r²SCAN gives an O vacancy decorated with NH near the interface of amorphous SiO₂ on amorphous InGaZnO₄ (0.8 Å into the a-InGaZnO₄ from interface 1) (remark: one site in one model; this method missed its lab check) a N-H bond length (charge state +2) of 1.029 Å, a harmonic N-H stretch wavenumber (charge state +2) of 3281 cm-1, an anharmonic N-H stretch wavenumber (charge state +2) of 3092 cm-1, a harmonic N-D stretch wavenumber (charge state +2) of 2397 cm-1 and an anharmonic N-D stretch wavenumber (charge state +2) of 2297 cm-1.